Relaxed structures from a DFT study of these cases:
- N on O's site with added F near the interface of amorphous SiO2 on amorphous InGaZnO4
- N on O's site near the interface of amorphous SiO2 on amorphous InGaZnO4

They can include metastable forms and reference structures, such as a clean host or a free molecule. Learned potentials proposed many of the starting structures, and made any amorphous part.

A periodic cell (FGa20In20NO149Si35Zn20, charge +1, net moment 1 μB), relaxed in r2SCAN:
246
Lattice="11 0 0 0 11 0 0 0 26.3236" pbc="T T T"
O 6.935 4.552 0.011
Si 9.447 10.131 0.104
O 4.803 10.309 0.176
O 7.79 10.128 0.268
O 6.809 1.92 0.421
Zn 8.853 2.123 0.409
O 10.04 0.608 0.473
Zn 0.63 5.806 0.483
O 2.079 2.465 0.648
O 4.697 3.734 0.637
O 1.745 7.47 0.58
O 2.066 10.369 0.724
Ga 6.328 0.192 0.804
O 9.736 6.069 0.919
O 10.21 9.097 1.088
In 5.624 5.812 1.171
O 6.878 7.488 1.174
In 0.936 0.912 1.544
O 9.161 3.372 1.841
Zn 2.963 3.805 1.908
In 8.9 7.626 1.863
Ga 1.064 8.741 1.922
O 1.145 4.829 2.159
O 6.144 10.876 2.57
Ga 10.704 3.777 2.728
O 4.209 5.562 2.657
Zn 4.607 9.59 2.737
O 2.751 8.681 2.887
Zn 7.882 2.715 3.045
O 0.665 10.396 3.048
O 0.479 2.161 3.137
O 10.979 7.576 3.082
O 6.067 2.907 3.251
O 3.613 0.148 3.433
O 8.255 8.732 3.478
O 3.501 3.118 3.642
O 6.812 5.519 3.673
Zn 3.643 7.133 3.711
Ga 5.186 4.435 3.848
Zn 7.669 10.508 3.798
Zn 0.792 5.988 3.906
O 8.605 1.21 4.014
In 5.154 1.294 4.124
Ga 2.227 10.203 4.108
O 5.179 8.331 4.204
O 10.251 4.625 4.343
Zn 6.876 7.426 4.332
In 10.637 0.842 4.587
In 9.946 8.316 4.801
O 2.38 6.369 4.979
Ga 2.618 2.426 5.086
In 8.261 4.995 5.234
O 1.677 0.854 5.328
O 6.48 0.092 5.353
O 8.41 7.02 5.505
O 1.694 9.233 5.547
O 4.753 4.851 5.619
O 9.838 10.185 5.604
O 7.143 3.337 5.896
Zn 5.376 9.427 5.863
O 4.308 2.088 5.976
O 1.717 3.766 6.018
O 0.112 7.074 6.093
In 7.968 1.411 6.242
Zn 10.782 3.832 6.243
O 10.032 2.014 6.285
Ga 3.03 5.106 6.3
Ga 1.831 7.675 6.469
O 3.949 10.375 6.66
Ga 5.468 3.556 6.836
O 9.37 4.911 7.149
O 6.222 8.181 7.094
In 1.933 10.653 7.17
O 3.15 6.65 7.422
Ga 9.975 6.652 7.486
Zn 9.96 9.987 7.537
Ga 4.594 0.818 7.582
O 3.573 4 7.856
O 8.083 10.745 7.872
O 5.921 2.055 7.981
Zn 5.158 6.872 7.976
O 9.224 8.243 8.02
O 6.106 4.958 8.155
O 1.633 8.75 8.221
Ga 7.468 8.946 8.159
Zn 10.278 1.781 8.321
O 0.256 0.119 8.352
O 2.892 1.181 8.407
O 8.422 2.346 8.516
Ga 2.259 2.909 8.592
O 0.447 3.323 8.733
O 0.375 6.234 8.742
Ga 7.662 4.054 8.834
O 5.661 10.712 8.835
Ga 7.144 0.943 9.103
In 2.26 7.113 9.424
Zn 4.457 4.444 9.526
Ga 10.68 4.802 9.626
O 8.804 5.296 9.729
O 4.474 7.738 9.677
Zn 0.992 9.705 9.946
O 7.328 8.411 9.969
O 2.921 3.078 10.34
N 6.804 3.304 10.443
In 4.82 9.729 10.378
O 3.326 5.695 10.612
Ga 7.929 6.695 10.664
O 7.699 0.434 10.802
O 5.629 3.759 10.864
O 2.752 10.184 10.864
O 10.489 10.388 10.902
In 2.973 1.206 11.185
O 1.397 8.008 11.185
O 0.363 4.978 11.333
In 8.618 9.594 11.254
Ga 4.697 6.806 11.391
O 5.018 0.641 11.495
O 9.759 2.384 11.479
Zn 2.219 4.352 11.597
O 6.426 6.185 11.556
O 9.159 7.471 11.773
Ga 10.658 0.865 11.996
In 7.786 2.186 12.019
O 1.255 1.69 12.21
O 4.695 8.574 12.202
In 0.157 6.891 12.459
Zn 10.342 3.842 12.632
F 8.122 4.309 12.659
In 2.605 8.933 12.863
Si 5.112 1.167 13.063
O 5.971 2.533 13.146
In 6.081 4.642 13.126
O 4.35 5.852 13.099
O 7.585 9.437 13.086
O 3.573 1.407 13.408
O 2.33 4.259 13.549
O 9.887 10.924 13.455
O 2.058 6.936 13.602
O 10.22 5.487 13.724
Ga 5.723 9.122 13.724
Zn 8.535 7.839 13.753
O 5.871 0.033 13.928
O 10.44 8.335 13.896
O 1.359 10.193 13.888
Si 3.003 5.682 14.03
Zn 7.868 0.037 14.237
O 8.293 1.904 14.201
In 1.843 2.214 14.208
O 10.806 2.725 14.228
Si 10.841 9.853 14.269
O 6.56 7.677 14.535
O 4.013 9.148 14.642
Si 9.471 2.52 15.125
O 6.385 5.074 15.085
Si 9.747 5.406 15.259
O 8.587 6.56 15.455
O 3.4 5.647 15.595
Si 6.912 6.479 15.577
O 9.073 3.997 15.66
O 10.4 10.046 15.833
O 2.091 1.972 16.162
O 0.038 5.681 16.172
Si 4.035 9.573 16.217
O 9.793 1.562 16.392
O 5.407 10.408 16.44
O 7.926 10.774 16.463
O 2.769 10.439 16.692
Si 9.542 0.017 16.778
O 4.414 3.643 16.986
Si 3.549 5.003 17.08
O 6.532 6.907 17.078
O 4.22 8.275 17.147
Si 6.533 0.116 17.313
Si 2.466 0.93 17.295
O 6.274 1.711 17.381
O 2.047 4.769 17.653
Si 0.582 5.46 17.662
Si 5.224 7.298 17.947
Si 4.96 2.488 17.974
O 3.788 1.39 18.142
O 4.336 5.958 18.137
O 0.663 6.948 18.296
O 9.873 10.74 18.32
O 1.265 0.822 18.366
O 10.548 4.545 18.502
O 6.626 10.491 18.799
Si 10.893 0.688 19.173
O 5.828 8.001 19.294
O 10.078 2.069 19.356
O 5.393 3.13 19.398
O 2.681 8.067 19.607
Si 1.226 7.369 19.733
Si 10.358 3.588 19.785
Si 5.954 9.52 19.906
O 4.422 9.921 20.259
O 3.189 4.046 20.488
O 0.246 8.426 20.466
O 0.226 0.053 20.609
O 1.385 6.05 20.64
O 0.71 3.542 20.662
Si 4.773 3.866 20.685
O 9.127 4.147 20.696
Si 3.41 8.813 20.849
O 5.377 5.361 20.886
Si 1.822 4.586 21.13
O 6.739 9.665 21.304
Si 0.686 9.712 21.36
O 2.273 9.608 21.676
O 4.141 7.666 21.751
O 5.037 2.991 22.021
Si 5.096 6.404 22.091
Si 8.87 3.969 22.279
O 6.541 6.963 22.504
O 7.604 3.021 22.559
O 1.96 4.705 22.736
O 10.97 9.709 22.786
Si 6.851 10.35 22.788
O 6.155 0.812 22.868
O 10.251 3.428 22.919
O 8.971 8.028 22.869
Si 6.172 2.413 23.011
O 8.454 10.616 22.967
O 8.607 5.396 23.052
O 4.434 5.54 23.317
Si 7.935 6.869 23.27
Si 9.512 9.476 23.379
Si 3.005 5.03 23.913
O 6.278 9.409 23.952
O 5.83 2.864 24.541
Si 10.668 3.412 24.483
O 0.819 2.287 24.699
O 3.076 3.64 24.767
O 2.498 6.286 24.819
O 7.71 6.91 24.881
O 9.723 9.538 24.97
O 3.071 0.877 25.122
O 0.011 4.861 25.147
O 3.029 9.024 25.098
O 9.203 3.127 25.181
Si 2.314 2.328 25.359
In 8.798 5.209 25.67
In 6.319 8.411 25.701
Si 2.951 7.527 25.775
Si 3.235 10.438 25.911
Si 5.975 3.235 26.113
O 4.501 7.234 26.249

A periodic cell (FGa20In20NO149Si35Zn20, charge +4), relaxed in r2SCAN:
246
Lattice="11 0 0 0 11 0 0 0 26.3236" pbc="T T T"
Si 9.429 10.039 0.117
O 7.768 10.065 0.23
O 4.78 10.277 0.155
Zn 8.896 2.073 0.316
O 6.835 1.908 0.448
O 10.02 0.525 0.483
Zn 0.562 5.777 0.488
O 1.657 7.451 0.51
O 2.048 2.429 0.635
O 4.715 3.656 0.647
Ga 6.332 0.159 0.696
O 2.094 10.347 0.74
In 5.475 5.794 0.958
O 9.651 6.041 0.957
O 6.685 7.52 1.172
O 10.107 9.032 1.194
In 0.904 0.86 1.488
O 9.284 3.288 1.795
Zn 3.038 3.66 1.905
In 8.695 7.554 1.875
Ga 1.04 8.659 1.876
O 1.235 4.777 2.146
O 6.154 10.88 2.49
Zn 4.772 9.375 2.647
Ga 10.823 3.688 2.691
O 4.374 5.437 2.702
O 2.826 8.567 2.78
Zn 8.042 2.577 2.967
O 0.757 10.319 3.043
O 0.541 2.064 3.145
O 0.078 7.504 3.102
O 3.508 2.641 3.508
O 6.34 2.966 3.583
O 8.269 8.627 3.606
Zn 3.703 7.043 3.676
Zn 7.688 10.436 3.72
O 7.109 5.659 3.803
In 5.185 1.293 3.928
Ga 5.577 4.618 3.853
Zn 0.911 5.929 3.863
O 8.692 1.095 4.006
Ga 2.308 9.982 4.037
O 3.994 10.622 4.038
O 5.271 8.148 4.176
O 10.437 4.484 4.371
In 10.729 0.742 4.585
Zn 6.971 7.484 4.817
In 10.075 8.289 4.77
O 2.5 6.218 4.97
Ga 2.716 2.264 5.099
In 8.517 4.966 5.156
O 6.534 0.116 5.269
O 1.735 0.742 5.362
O 1.766 9.114 5.529
Zn 5.248 9.601 5.523
O 4.918 4.656 5.586
O 9.947 10.12 5.669
O 8.63 6.955 5.758
O 4.389 1.846 5.967
O 0.185 6.944 6.03
In 8.064 1.236 6.213
O 1.968 3.592 6.227
Zn 0 3.677 6.237
O 10.083 1.937 6.3
Ga 3.257 5.112 6.307
O 7.367 3.519 6.404
Ga 1.833 7.576 6.488
Ga 5.457 3.234 6.74
O 6.288 8.268 6.892
O 4.021 9.966 7.011
O 9.576 4.812 7.1
In 1.964 10.561 7.152
O 3.195 6.661 7.436
Ga 9.994 6.673 7.419
Zn 10.052 9.904 7.607
Ga 4.679 0.596 7.664
O 3.903 3.957 7.817
Zn 4.614 8.112 7.826
O 6.044 1.839 7.913
O 8.159 10.69 7.869
O 9.277 8.211 8.113
Ga 7.496 8.882 8.123
Ga 8.264 3.965 8.154
O 1.558 8.703 8.163
O 2.971 1.158 8.321
Ga 2.325 2.901 8.345
O 0.353 0.056 8.421
Zn 10.399 1.688 8.384
O 0.491 3.326 8.618
O 8.577 2.231 8.654
O 0.422 6.208 8.678
O 5.763 10.573 8.917
O 6.499 4.321 8.995
Ga 7.253 0.844 9.106
In 2.129 7.202 9.5
Zn 4.116 4.633 9.56
Ga 10.74 4.8 9.604
O 8.859 5.255 9.57
O 4.268 7.956 9.732
O 7.313 8.346 9.928
N 6.477 3.538 10.02
Zn 0.922 9.8 10.04
O 2.769 3.179 10.198
In 4.744 9.883 10.526
O 5.414 3.577 10.613
Ga 7.91 6.607 10.588
O 3.22 5.826 10.698
O 7.597 0.488 10.882
O 2.665 10.297 10.936
O 10.341 10.473 10.9
In 2.846 1.338 11.167
O 1.274 8.117 11.218
O 0.31 5.026 11.334
In 8.522 9.567 11.292
O 4.915 0.833 11.41
O 6.311 6.074 11.384
Ga 4.66 6.909 11.405
O 9.677 2.443 11.486
Zn 2.125 4.357 11.624
O 9.041 7.432 11.786
Ga 10.582 0.92 12.029
In 7.775 2.189 12.123
O 1.154 1.823 12.204
O 4.674 8.636 12.247
F 7.996 4.342 12.408
In 0.079 6.939 12.487
Zn 10.298 3.894 12.645
In 2.544 8.995 12.94
Si 5.042 1.313 12.997
O 5.923 2.694 12.978
O 4.327 5.913 13.101
In 6.095 4.804 13.243
O 7.534 9.495 13.157
O 3.517 1.6 13.347
O 9.805 0.021 13.492
O 2.281 4.323 13.548
O 2.018 6.986 13.583
O 10.1 5.535 13.723
O 5.813 0.165 13.822
Zn 8.484 7.874 13.789
O 10.379 8.428 13.85
Ga 5.686 9.196 13.79
O 1.281 10.308 13.864
Si 2.969 5.738 14.037
In 1.771 2.281 14.248
O 10.728 2.777 14.229
Zn 7.799 0.102 14.334
O 8.196 2.002 14.251
Si 10.773 9.936 14.278
O 6.492 7.653 14.495
O 3.97 9.222 14.655
Si 9.415 2.589 15.168
O 6.417 5.107 15.187
Si 9.713 5.477 15.296
O 8.566 6.651 15.5
O 3.389 5.697 15.586
Si 6.895 6.555 15.639
O 9.037 4.069 15.698
O 10.359 10.086 15.843
O 2.053 2.048 16.181
O 0.032 5.755 16.155
Si 3.997 9.645 16.246
O 9.753 1.603 16.396
O 5.404 10.449 16.377
O 7.895 10.818 16.456
O 2.737 10.524 16.686
Si 9.512 0.059 16.803
O 4.399 3.693 16.978
Si 3.525 5.046 17.082
O 6.492 7.032 17.103
O 4.176 8.355 17.177
Si 6.494 0.155 17.317
Si 2.427 1.005 17.322
O 6.24 1.748 17.365
O 2.019 4.803 17.628
Si 0.566 5.516 17.66
Si 4.942 2.541 17.976
Si 5.17 7.369 17.984
O 3.761 1.451 18.15
O 4.305 6.013 18.128
O 0.677 6.993 18.306
O 9.837 10.782 18.337
O 1.218 0.884 18.375
O 10.507 4.597 18.466
O 6.569 10.512 18.786
Si 10.851 0.741 19.196
O 10.019 2.117 19.348
O 5.774 8.04 19.337
O 5.401 3.179 19.389
O 2.687 8.122 19.64
Si 10.315 3.642 19.754
Si 1.234 7.411 19.751
Si 5.94 9.558 19.938
O 4.428 9.975 20.344
O 3.168 4.043 20.438
O 0.242 8.46 20.479
O 0.188 0.098 20.623
O 0.678 3.579 20.608
O 1.403 6.083 20.648
Si 4.751 3.9 20.671
O 9.102 4.219 20.685
O 5.319 5.407 20.886
Si 3.393 8.868 20.899
Si 1.808 4.593 21.088
O 6.795 9.691 21.297
Si 0.661 9.756 21.37
O 2.245 9.666 21.705
O 4.105 7.709 21.808
O 5.018 3.033 22.016
Si 5.054 6.434 22.104
Si 8.852 3.995 22.259
O 7.593 3.04 22.538
O 6.509 6.975 22.52
O 1.95 4.64 22.701
O 6.146 0.829 22.816
O 10.934 9.744 22.795
Si 6.829 10.364 22.788
O 10.243 3.457 22.889
O 8.951 8.024 22.88
Si 6.161 2.424 22.969
O 8.578 5.394 23.1
O 8.413 10.598 23.113
O 4.407 5.554 23.337
Si 7.906 6.876 23.271
Si 9.506 9.456 23.416
Si 2.967 5.023 23.876
O 6.15 9.448 23.924
Si 10.646 3.412 24.447
O 5.831 2.82 24.531
O 0.792 2.288 24.689
O 2.394 6.292 24.732
O 3.048 3.665 24.794
O 7.666 6.926 24.893
O 2.959 9.036 25.05
O 9.777 9.428 25.012
O 3.052 0.877 25.109
O 9.171 3.119 25.133
O 10.964 4.852 25.161
Si 2.29 2.33 25.337
In 8.782 5.214 25.617
In 6.243 8.402 25.621
Si 2.842 7.526 25.677
Si 3.211 10.431 25.872
Si 5.996 3.197 26.083
O 4.393 7.218 26.159
O 6.917 4.542 26.314

A periodic cell (FGa20In20NO149Si35Zn20, charge +3, net moment 1 μB), relaxed in r2SCAN:
246
Lattice="11 0 0 0 11 0 0 0 26.3236" pbc="T T T"
Si 9.426 10.049 0.116
O 4.8 10.293 0.108
O 7.765 10.079 0.225
Zn 8.898 2.087 0.339
O 6.835 1.92 0.45
O 10.021 0.534 0.478
Zn 0.557 5.785 0.504
O 1.649 7.468 0.515
O 2.043 2.444 0.63
O 4.706 3.667 0.638
Ga 6.331 0.173 0.703
O 2.125 10.381 0.744
O 9.647 6.06 0.95
In 5.473 5.802 0.967
O 6.696 7.518 1.167
O 10.104 9.036 1.186
In 0.908 0.868 1.495
O 9.264 3.321 1.801
Zn 3.027 3.676 1.912
In 8.7 7.561 1.896
Ga 1.029 8.659 1.903
O 1.221 4.788 2.154
O 6.133 10.883 2.487
Ga 10.806 3.704 2.705
O 4.367 5.445 2.704
Zn 4.755 9.39 2.667
O 2.809 8.581 2.792
Zn 8.024 2.607 2.979
O 0.744 10.322 3.032
O 0.506 2.068 3.137
O 0.05 7.502 3.107
O 3.471 2.626 3.487
O 6.304 2.986 3.545
O 8.263 8.649 3.606
Zn 3.689 7.052 3.679
Zn 7.682 10.459 3.734
O 7.111 5.67 3.798
In 5.167 1.311 3.942
Ga 5.573 4.64 3.87
Zn 0.882 5.933 3.908
O 8.665 1.127 4.014
O 3.981 10.633 4.043
Ga 2.286 10.017 4.052
O 5.265 8.149 4.169
O 10.422 4.495 4.383
In 10.693 0.774 4.604
Zn 6.968 7.493 4.812
In 10.067 8.299 4.788
O 2.492 6.238 4.969
Ga 2.696 2.289 5.099
In 8.507 4.975 5.185
O 6.521 0.12 5.253
O 1.72 0.751 5.344
O 1.737 9.128 5.53
Zn 5.255 9.604 5.518
O 4.905 4.685 5.595
O 9.939 10.131 5.661
O 8.625 6.97 5.752
O 4.369 1.891 5.952
O 0.186 6.939 6.031
O 1.945 3.632 6.185
In 7.996 1.296 6.259
O 10.05 1.952 6.305
Zn 10.981 3.688 6.298
Ga 3.237 5.121 6.314
O 7.352 3.566 6.385
Ga 1.829 7.595 6.493
Ga 5.452 3.277 6.781
O 6.295 8.283 6.882
O 4.019 9.966 6.992
O 9.543 4.823 7.138
In 1.963 10.577 7.151
O 3.197 6.684 7.424
Ga 10.008 6.666 7.435
Ga 4.683 0.601 7.627
Zn 10.042 9.946 7.604
O 6.133 1.766 7.741
O 3.879 3.967 7.828
Zn 4.626 8.123 7.825
O 8.148 10.689 7.881
O 9.307 8.224 8.088
Ga 7.526 8.875 8.103
Ga 8.185 3.996 8.219
O 1.571 8.715 8.175
O 2.986 1.171 8.283
O 0.357 0.08 8.409
Zn 10.386 1.704 8.396
Ga 2.342 2.907 8.394
O 8.571 2.243 8.646
O 0.504 3.336 8.603
O 0.437 6.205 8.676
O 5.72 10.645 8.942
O 6.467 4.206 9.024
Ga 7.237 0.87 9.115
In 2.159 7.184 9.489
Zn 4.283 4.553 9.599
Ga 10.746 4.8 9.608
O 8.876 5.268 9.596
O 4.283 7.977 9.725
O 7.333 8.352 9.898
Zn 0.953 9.796 10.032
O 2.789 3.154 10.22
N 6.505 3.415 10.192
In 4.746 9.891 10.538
O 3.271 5.808 10.642
Ga 7.925 6.613 10.586
O 7.633 0.48 10.868
O 5.434 3.695 10.874
O 2.673 10.317 10.935
O 10.371 10.465 10.886
In 2.895 1.348 11.233
O 1.31 8.103 11.215
O 0.348 5.023 11.327
In 8.544 9.567 11.259
O 6.354 6.184 11.443
Ga 4.668 6.915 11.388
O 4.951 0.799 11.483
O 9.721 2.443 11.462
Zn 2.183 4.394 11.604
O 9.077 7.446 11.763
Ga 10.592 0.909 12.025
In 7.767 2.26 11.995
O 1.176 1.78 12.244
O 4.657 8.637 12.252
F 8.04 4.367 12.434
In 0.089 6.934 12.478
Zn 10.334 3.879 12.636
In 2.55 8.976 12.94
Si 5.082 1.282 13.066
O 5.997 2.62 13.095
In 6.054 4.744 13.117
O 4.315 5.928 13.086
O 7.53 9.482 13.103
O 3.554 1.594 13.403
O 2.303 4.314 13.537
O 9.832 10.984 13.478
O 2.007 6.976 13.601
O 10.129 5.519 13.711
Zn 8.476 7.875 13.765
Ga 5.681 9.187 13.789
O 5.818 0.116 13.899
O 10.38 8.398 13.867
O 1.299 10.267 13.897
Si 2.974 5.735 14.032
Zn 7.825 0.107 14.249
O 8.265 1.98 14.171
O 10.766 2.797 14.245
In 1.792 2.283 14.261
Si 10.785 9.906 14.284
O 6.503 7.706 14.541
O 3.958 9.207 14.667
Si 9.426 2.577 15.135
O 6.386 5.107 15.067
Si 9.701 5.455 15.269
O 8.55 6.62 15.464
O 3.384 5.683 15.588
Si 6.877 6.518 15.592
O 9.022 4.05 15.674
O 10.355 10.072 15.845
O 2.049 2.005 16.195
O 0.007 5.736 16.153
Si 3.989 9.616 16.254
O 9.748 1.597 16.379
O 5.374 10.443 16.416
O 7.885 10.814 16.439
O 2.726 10.478 16.731
Si 9.498 0.055 16.783
O 4.387 3.675 16.982
Si 3.512 5.029 17.079
O 6.481 6.919 17.089
O 4.191 8.311 17.161
Si 6.496 0.145 17.308
Si 2.424 0.971 17.338
O 6.237 1.738 17.371
O 2.002 4.782 17.62
Si 0.55 5.499 17.649
Si 4.933 2.522 17.977
Si 5.179 7.321 17.966
O 4.279 5.988 18.144
O 3.756 1.431 18.163
O 0.668 6.979 18.293
O 9.821 10.783 18.322
O 1.218 0.866 18.4
O 10.497 4.59 18.474
O 6.596 10.501 18.78
Si 10.835 0.729 19.191
O 5.795 8.017 19.308
O 10.013 2.11 19.353
O 5.391 3.165 19.392
O 2.68 8.117 19.616
Si 1.232 7.399 19.732
Si 10.306 3.634 19.759
Si 5.951 9.536 19.911
O 4.436 9.956 20.307
O 3.157 4.017 20.452
O 0.24 8.444 20.469
O 0.15 0.078 20.624
O 0.664 3.577 20.62
O 1.412 6.075 20.631
Si 4.742 3.885 20.672
O 9.091 4.21 20.69
O 5.303 5.396 20.88
Si 3.392 8.863 20.869
Si 1.801 4.588 21.09
O 6.79 9.674 21.282
Si 0.655 9.741 21.358
O 2.245 9.671 21.67
O 4.1 7.707 21.785
O 5.018 3.024 22.019
Si 5.047 6.432 22.091
Si 8.844 3.993 22.265
O 7.591 3.031 22.547
O 6.507 6.966 22.499
O 1.939 4.661 22.703
O 6.15 0.816 22.809
O 10.947 9.712 22.793
Si 6.838 10.352 22.768
O 10.236 3.462 22.897
O 8.948 8.017 22.88
Si 6.159 2.411 22.973
O 8.566 5.393 23.099
O 8.426 10.595 23.075
O 4.399 5.564 23.331
Si 7.893 6.875 23.268
Si 9.508 9.45 23.408
Si 2.958 5.041 23.878
O 6.179 9.426 23.906
O 5.825 2.807 24.532
Si 10.642 3.422 24.455
O 0.791 2.299 24.683
O 2.393 6.312 24.735
O 3.041 3.681 24.79
O 7.65 6.927 24.887
O 2.953 9.051 25.05
O 9.767 9.444 25.005
O 3.055 0.896 25.093
O 9.171 3.124 25.145
O 10.963 4.862 25.164
Si 2.287 2.343 25.336
In 8.775 5.223 25.623
In 6.244 8.419 25.631
Si 2.838 7.545 25.687
Si 3.221 10.452 25.862
Si 5.99 3.202 26.083
O 4.387 7.234 26.17
O 6.907 4.551 26.3

A periodic cell (FGa20In20NO149Si35Zn20, charge +3, net moment 1 μB), relaxed in r2SCAN:
246
Lattice="11 0 0 0 11 0 0 0 26.3236" pbc="T T T"
Si 9.406 10.055 0.131
O 4.759 10.294 0.133
O 7.743 10.078 0.235
O 6.805 1.913 0.4
Zn 8.864 2.099 0.356
O 9.994 0.544 0.483
Zn 0.565 5.786 0.509
O 1.66 7.465 0.531
O 2.019 2.444 0.626
O 4.673 3.688 0.595
Ga 6.301 0.178 0.695
O 2.069 10.372 0.738
In 5.463 5.797 0.968
O 9.661 6.061 0.972
O 6.711 7.496 1.161
O 10.092 9.048 1.201
In 0.88 0.882 1.508
O 9.236 3.334 1.811
Zn 3.022 3.671 1.91
In 8.702 7.558 1.914
Ga 1.036 8.684 1.907
O 1.215 4.79 2.156
O 6.117 10.902 2.48
Ga 10.783 3.721 2.707
O 4.341 5.466 2.692
Zn 4.727 9.44 2.67
O 2.803 8.624 2.807
Zn 8.002 2.615 3.016
O 0.474 2.084 3.142
O 0.063 7.522 3.118
O 0.734 10.346 3.058
O 6.219 3.02 3.31
O 3.438 2.589 3.46
O 8.26 8.652 3.618
Zn 3.707 7.083 3.66
Zn 7.664 10.461 3.696
Ga 5.567 4.652 3.846
O 7.084 5.715 3.799
In 5.16 1.363 3.949
Zn 0.897 5.933 3.895
O 8.68 1.113 3.988
Ga 2.278 10.06 4.079
O 3.971 10.674 4.061
O 5.262 8.19 4.169
O 10.398 4.539 4.369
In 10.7 0.79 4.624
Zn 6.955 7.514 4.83
In 10.067 8.317 4.786
O 2.488 6.337 4.97
Ga 2.695 2.333 5.104
O 6.505 0.132 5.216
In 8.489 4.981 5.164
O 1.717 0.79 5.378
Zn 5.225 9.653 5.5
O 4.856 4.705 5.552
O 1.733 9.192 5.577
O 9.931 10.144 5.674
O 8.63 6.978 5.77
O 1.853 3.755 5.939
O 4.381 1.978 5.976
O 7.392 3.371 5.988
O 0.185 6.977 6.06
In 7.983 1.301 6.181
Zn 10.946 3.703 6.279
Ga 3.173 5.105 6.269
O 10.044 1.952 6.358
Ga 1.848 7.618 6.446
Ga 5.603 3.429 6.77
O 6.299 8.346 6.88
O 4.025 10.045 7.005
O 9.473 4.827 7.178
In 1.957 10.642 7.199
O 3.204 6.721 7.419
Ga 9.962 6.688 7.41
Ga 4.688 0.719 7.588
Zn 10.052 9.978 7.606
O 6.187 1.829 7.716
O 3.678 4.036 7.834
Zn 4.602 8.212 7.78
O 8.166 10.736 7.895
O 6.317 4.666 8.135
O 9.297 8.253 8.116
Ga 7.529 8.911 8.102
O 1.589 8.765 8.239
O 3 1.197 8.34
Ga 8.076 4.127 8.294
Zn 10.329 1.775 8.402
O 0.322 0.13 8.464
Ga 2.405 2.935 8.631
O 0.547 3.344 8.677
O 0.368 6.236 8.71
O 8.51 2.399 8.799
O 5.716 10.734 8.95
Ga 7.259 0.905 9.109
Zn 4.708 5.092 9.094
In 2.171 7.133 9.438
Ga 10.735 4.799 9.621
O 8.829 5.231 9.693
O 4.313 7.987 9.698
O 7.31 8.351 9.912
Zn 0.955 9.724 10.001
N 6.104 2.621 10.414
O 2.879 3.038 10.408
O 5.421 3.537 10.542
O 3.452 5.721 10.453
In 4.768 9.9 10.51
Ga 7.906 6.619 10.582
O 7.674 0.439 10.88
O 2.69 10.232 11
O 10.434 10.345 11.001
O 1.365 7.997 11.214
In 2.82 1.242 11.342
O 0.418 4.985 11.333
O 6.306 6.028 11.318
Ga 4.68 6.911 11.344
In 8.544 9.54 11.26
O 4.944 0.827 11.515
O 9.714 2.357 11.562
Zn 2.328 4.441 11.555
O 9.053 7.415 11.784
Ga 10.596 0.819 12.095
In 7.796 2.124 12.18
O 4.717 8.618 12.226
O 1.141 1.722 12.364
F 7.962 4.272 12.378
In 0.095 6.887 12.477
Zn 10.435 3.811 12.635
In 2.57 8.934 12.923
O 4.309 5.904 13.04
Si 5.065 1.289 13.115
O 5.903 2.687 13.06
O 7.556 9.463 13.142
In 6.093 4.8 13.202
O 3.534 1.486 13.5
O 2.322 4.295 13.524
O 2.016 6.952 13.623
O 9.834 10.95 13.582
O 10.094 5.464 13.696
Zn 8.497 7.837 13.763
Ga 5.72 9.17 13.77
O 5.878 0.14 13.891
O 10.391 8.342 13.891
O 1.31 10.188 13.922
Si 2.985 5.713 14.029
O 8.224 1.955 14.286
In 1.796 2.302 14.323
O 10.758 2.793 14.307
Si 10.804 9.841 14.336
Zn 7.864 0.037 14.356
O 6.506 7.61 14.464
O 4.01 9.198 14.646
Si 9.431 2.559 15.204
O 6.407 5.079 15.157
Si 9.715 5.424 15.272
O 8.574 6.603 15.479
O 3.439 5.662 15.57
Si 6.906 6.518 15.613
O 9.024 4.036 15.73
O 10.386 10.007 15.904
O 0.038 5.71 16.129
Si 4.018 9.616 16.235
O 2.022 2.033 16.262
O 9.775 1.552 16.419
O 5.422 10.412 16.41
O 7.917 10.776 16.482
O 2.764 10.504 16.679
Si 9.535 0.009 16.831
O 4.398 3.653 16.974
Si 3.55 5.024 17.072
O 6.509 7.013 17.076
O 4.177 8.315 17.16
Si 6.514 0.131 17.329
Si 2.442 0.962 17.357
O 6.255 1.724 17.369
O 2.038 4.815 17.611
Si 0.573 5.504 17.637
Si 4.954 2.513 17.979
Si 5.191 7.346 17.964
O 4.342 5.98 18.119
O 3.784 1.414 18.171
O 0.659 6.99 18.272
O 1.258 0.79 18.433
O 9.848 10.749 18.372
O 10.534 4.579 18.46
O 6.591 10.507 18.807
Si 10.867 0.708 19.224
O 10.057 2.099 19.332
O 5.794 8.027 19.314
O 5.404 3.175 19.383
O 2.673 8.107 19.613
Si 1.215 7.407 19.72
Si 10.337 3.624 19.75
Si 5.943 9.539 19.937
O 4.422 9.947 20.317
O 3.174 4.067 20.435
O 0.232 8.46 20.456
O 0.693 3.563 20.614
O 1.372 6.074 20.608
O 0.164 0.09 20.672
Si 4.755 3.894 20.668
O 9.113 4.191 20.666
O 5.344 5.391 20.895
Si 3.385 8.844 20.874
Si 1.806 4.603 21.082
O 6.779 9.674 21.304
Si 0.654 9.732 21.381
O 2.243 9.643 21.686
O 4.094 7.682 21.777
O 5.005 3.006 21.998
Si 5.053 6.422 22.106
Si 8.844 3.99 22.244
O 7.582 3.034 22.509
O 6.494 6.985 22.531
O 1.937 4.687 22.69
O 6.152 0.822 22.822
O 10.949 9.689 22.814
Si 6.84 10.358 22.791
O 10.226 3.458 22.893
O 8.94 8.021 22.881
Si 6.155 2.42 22.962
O 8.562 5.396 23.052
O 8.432 10.598 23.075
O 4.396 5.548 23.333
Si 7.898 6.868 23.271
Si 9.502 9.447 23.424
Si 2.951 5.034 23.881
O 6.184 9.441 23.934
O 5.814 2.848 24.504
Si 10.619 3.418 24.457
O 0.764 2.29 24.681
O 2.395 6.301 24.749
O 3.015 3.661 24.767
O 7.67 6.909 24.89
O 9.747 9.443 25.02
O 3.025 0.885 25.096
O 9.149 3.125 25.145
O 2.934 9.045 25.053
O 10.949 4.857 25.169
Si 2.26 2.334 25.334
In 6.262 8.408 25.644
In 8.773 5.215 25.664
Si 2.839 7.54 25.695
Si 3.187 10.445 25.872
Si 5.969 3.211 26.066
O 4.394 7.239 26.163
O 6.898 4.547 26.308
